Simulation summary

We ran rev-vdW-DF2 on the elementary step RuCl₂(CO)₃* + * → RuCl₂(CO)₂* + CO* on Ru(0001) (remark: this method puts whole depositions too far uphill) and found that its reaction energy with each species adsorbed separately is -0.64 eV.

When the reaction CF3C(O)O* → CF2C(O)O* + F* on Cu(111) is calculated with RPBE//rev-vdW-DF2 (remark: not checked against measurements), the reaction energy with each species adsorbed separately is 1.35 eV.

When the reaction [C4H9O3P]H* + MoCl5 → [C4H9O3P]MoCl4* + HCl at a full inhibitor layer of butylphosphonic acid (bound by BuPO3H2 → PC4H10O3* + ½ H2; 5.9 per nm²), less one molecule per cell, on bare Mo(110) surface (1.54 nm² surface unit cell) is calculated with optB88-vdW//r²SCAN+rVV10 (remark: not checked against measurements; the reference layer relaxed to a lower form), the overall reaction energy, separated reactants to separated products is 0.21 eV.

When the reaction O-H* + Si3H8 → O-SiH(SiH3)2* + H2 on methyl-terminated amorphous SiO₂ with residual OH (2.8 Si-CH₃ and 1.4 OH per nm²), a model of SiOCH (1.45 nm² surface unit cell) is calculated with rev-vdW-DF2//r²SCAN+rVV10 (remark: not checked against measurements; one patch of a glass that a learned potential made; the slab may have a lower form), the reaction energy with the products still adsorbed, referenced to the separated reactants is -1.02 eV, the overall reaction energy, separated reactants to separated products is -0.96 eV and the reaction energy for desorption of the gaseous product is 0.06 eV.